DFT results

tetragonal ordered Ba$_{0.5}$Ca$_{0.5}$TiO$_3$ (P4mm) by rigid-ion Morse (force field) (remark: doubtful: it relaxed to a cell whose proportions differ from the given one's by over 8%; without LO-TO splitting) => highest-frequency Γ mode without LO–TO splitting 747 cm^-1
orthorhombic BaGaAlTe$_4$ (I222) by DFT-PBE => E$_{form}$ -0.84 eV per atom